{"compound": "Sc4IrAu", "space_group": "P4/mmm", "system": "on the lattice of Ti4IrAu", "method": "HSE06", "calculated VBM–CBM gap [eV]": 0.0}
{"compound": "GeSe2", "space_group": "No. 92", "method": "HSE06", "calculated VBM–CBM gap [eV]": 2.0, "measured": "GeSe2 (amorphous): optical gap = 2.1 eV (298 K)"}
{"compound": "ordered Mg0.25Cd0.75Se0.25Te0.5S0.25", "space_group": "No. 6", "method": "GW (G₀W₀@PBEsol)", "calculated VBM–CBM gap [eV]": 1.1}
{"compound": "Mo", "system": "under uniaxial strain of +3% in the [001] direction", "method": "PBEsol", "calculated VBM–CBM gap [eV]": 0.0, "measured": "unstrained Mo (Im-3m): band gap = 0 eV (a metal, no gap)"}